Computed values

[HSE06 on r2SCAN geometries] amorphous phase of In-Ga-Zn-O with 3:2:1 cation stoichiometry, O vacancy (charge +1; the missing O was bonded to 1 In, 1 Ga and 1 Zn; nearest metals In at 2.2 Å, Ga at 2.5 Å, Zn at 2.6 Å, Zn at 2.7 Å and In at 3.4 Å) (remark: not checked against measurements; a learned potential made the glass; it may ionize in a larger cell; this form is never the stable one in HSE06): RMS field spread σ_B of the whole In, Ga and H EPR hyperfine pattern about its center of gravity = 418.1 mT, standard deviation of the full EPR spectrum due to In, Ga and H hyperfine splittings excluding the largest-contributing nucleus = 68.8 mT, normalized participation ratio of the spin density (~170-atom cell) = 0.065
[HSE06 (partly with r2SCAN force constants) + T-matrix and Boltzmann transport] beta-silicon nitride (No. 176), point defect Znᵢ, charge +2, no free-carrier scattering, averaged over directions (remark: the same calculation in r2SCAN missed its lab check on dopants that give free carriers; the defect's scattering is probably a little low; this method makes the pure crystal's conductivity far too high; rough, as an atom is too loosely held to be harmonic): phonon thermal conductivity at 300 K and a defect density of 1 × 10¹⁷ cm⁻³ = 204 W/mK, lattice thermal conductivity κ_L (300 K, 1e18 defects/cm³) = 201 W/mK, phonon contribution to the thermal conductivity at 300 K with 1 × 10¹⁹ defects per cm³ = 186 W/mK, k_ph (300 K, defect conc. 1e20 cm⁻³) = 128 W/mK, κ_lat(300 K) at a defect concentration of 1×10²¹ cm⁻³ = 49.7 W/mK
[scalar-relativistic r2SCAN] hydrogen–fluorine neutral-atom pair in isolation, lowest electronic state found, relative to the separate atoms (remark: not checked against measurements): interaction energy at a separation of 0.6 Å = 1.643 eV, interaction energy at a separation of 0.7 Å = -3.357 eV, interaction energy at a separation of 0.8 Å = -5.390 eV
[ωB97X-D3(BJ)] gaseous PEt2, name: diethylphosphorus: net atomic charge of phosphorus in the Hirshfeld scheme = 0.05 e, net Hirshfeld charge on each C2H5 ligand = -0.03 e, Hirshfeld spin density on P = 0.83, Hirshfeld spin population on each ethyl ligand = 0.09
[ωB97M-V//ωB97X-D3(BJ)] dissociation of gaseous Si(CF₃)Cl₃⁻ into SiCl₃ and CF₃⁻ (remark: not checked against measurements): ΔE of dissociation at 0 K = 2.73 eV
[CCSD(T)//ωB97X-D3(BJ)] gas-phase dissociative electron attachment e⁻ + AlHMeCl → AlHMe + Cl⁻ (remark: not checked against measurements): thermochemical reaction threshold ΔE(0 K) = 1.69 eV
[PBE0-D3(BJ)//ωB97X-D3(BJ)] gas-phase dissociative electron attachment e⁻ + PH2(OiPr) → PH(OiPr)⁻ + H (remark: not checked against measurements): thermochemical reaction threshold ΔE(0 K) = 2.39 eV
[r2SCAN+rVV10] bare (001) face of tetragonal-phase SrTiO₃, terminated by a SrO plane, etch step PF3(g) → F (on 3 Sr and 1 Ti) + PF2 (on 1 O and 2 Sr) (PF3 breaking its P-F bond), 1.21 nm² cell (remark: not checked against measurements): reaction energy relative to the separated reactants = -3.11 eV
[HSE06 on r2SCAN geometries] amorphous InGaZnO₄, Ga atom (bonded to 4 O; 2.99 Å from the defect) at an O vacancy holding two H (charge +2; as one H on metal and a hydroxyl; the missing O was bonded to 2 In, 1 Ga and 1 Zn; nearest metals In at 2.0 Å, Zn at 2.1 Å, Ga at 2.3 Å, In at 2.8 Å and Zn at 3.2 Å) (remark: such values missed their lab check; a learned potential made the glass): ⁷¹Ga QCC (C_Q) = 21.2 MHz
[DFT-r2SCAN] monoclinic (P21/c) HfO2 with Lu on 12.5% of the cation sites and Nb on 12.5% of the cation sites, stress-free, one quasi-random Hf24Lu4Nb4O64 cell (remark: not checked against measurements): average ion-clamped dielectric constant ε_∞ = 4.72
[ωB97X-D3(BJ)] gaseous AuCl(C2H4), name: chloro(ethylene)gold: distance between the gold and chlorine atoms = 2.254 Å, center–ligand internuclear distance R(Au–C) = 2.164 Å, C2H4-Au-Cl angle = 180 degrees
[HSE06 on r2SCAN+rVV10 geometries] HfO₂ (Pca2₁) doped with Ti at 12.5% of the cation sublattice, stress-free, one quasi-random Hf28Ti4O64 cell, uniform polarization reversal through the tetragonal structure (remark: the tetragonal structure is distorted): calculated E_gap (at the transition state) = 4.7 eV
[r2SCAN+rVV10//rev-vdW-DF2] the reaction Ru(C6H6)* → Ru* + C6H6* on Al-terminated RuAl(100) (remark: the same calculation in rev-vdW-DF2 missed its lab check; only an estimate, as no saddle converged): intrinsic activation energy of the surface step, from the adsorbed reactant = 2.41 eV
[r2SCAN+rVV10//rev-vdW-DF2] splitting of adsorbed BH₂N(C(CH₃)(NCH₃))(CH₃) into surface-bound BH₂ and N,N'-dimethylacetamidinate fragments on the (0001) face of ruthenium, Me-amd: N,N'-dimethylacetamidinate (remark: not checked against measurements): reaction energy E_rxn, non-interacting separate adsorbates = 0.54 eV
[DFT-r2SCAN] amorphous phase of In-Ga-Zn-O with 1:2:1 cation stoichiometry, O atom (neighbours Ga at 1.96 Å (which has 5 O), In at 2.07 Å (5 O), In at 2.12 Å (6 O); 3.97 Å from the defect) at an O vacancy (charge 0; the missing O was bonded to 2 Ga and 1 Zn; nearest metals Zn at 1.6 Å, Ga at 1.6 Å, Ga at 1.6 Å, Ga at 3.1 Å and Ga at 3.3 Å) (remark: not checked against measurements; a learned potential made the glass; with the core hole its sign may differ): initial-state ΔBE(O 1s) vs. the O mean in the defect-free film = -0.70 eV, initial-state ΔBE(O 1s) vs. the same atom without the defect = -0.33 eV
[ωB97X-D3(BJ)] gaseous Hacnac, name: 4-methylamino-3-penten-2-one: shortest C–H bond distance = 1.090 Å, longest C–H bond length = 1.103 Å, shortest carbon–carbon bond length = 1.384 Å, longest bond distance R(C–C) = 1.518 Å, shortest C–N bond distance = 1.343 Å, longest C–N bond length = 1.446 Å